Calculated properties

(100)-oriented tetragonal EuNiGe$_{3}$ surface (I4mm, No. 107), 8.6 Å film | DFT (PBEsol) | average nearest-neighbor distance ⟨d$_{NN}$⟩ 2.472 angstrom | slab thickness between the outermost nuclei 6.673 angstrom | minimum atomic pair distance r$_{min}$ 2.254 angstrom
cubic Fr$_{2}$CoF$_{6}$ (Fm-3m, No. 225) | DFT (PBEsol) (remark: doubtful) | heat of formation -2.29 eV per atom
L12 Pt$_{3}$Sn (Pm-3m, No. 221) | r2SCAN meta-GGA | N(E) within ~0.4 eV of E$_{F}$ 0.323 states/eV per atom
trigonal La$_{6}$SbAs$_{2}$Br$_{6}$ (P-31m, No. 162) | vdW-DF2 | N(E) within ~0.4 eV of E$_{F}$ 0.454 states/eV per atom
orthorhombic Sc$_{2}$RhGa$_{8}$ (Cmmm, No. 65), neutral vacancy on the gallium sublattice (VGa) (site 2 of 3), 33-atom cell, from the pure elements | r2SCAN-L (remark: doubtful: it includes the strain energy of another functional's geometry) | defect formation enthalpy ΔH$_{f}$ 0.85 eV
(100)-oriented tetragonal In$_{4}$AlPAs$_{4}$ surface (I-4m2, No. 119), 4.2 Å film | r2SCAN meta-GGA | CBM depth below vacuum 3.51 eV
(100)-oriented tetragonal NbNi$_{2}$Al$_{5}$ surface (I4/mmm, No. 139), 9.8 Å film | DFT (PBEsol) | theoretical electronic band gap 0.00 eV
orthorhombic YScN$_{2}$ (Pmm2, No. 25), silicon-for-nitrogen substitution (SiN) (site 6 of 8), 1 in 16 | HSE06 hybrid DFT | theoretical highest occupied to lowest unoccupied eigenvalue gap 0.000 eV